First-principles data

crystal; symmetry; method; remark; result
AlInO3; #161; LDA; without LO-TO splitting; highest zone-center phonon frequency 694 cm-1
GaLuO3; #146; r2SCAN; -; computed band gap 3.7 eV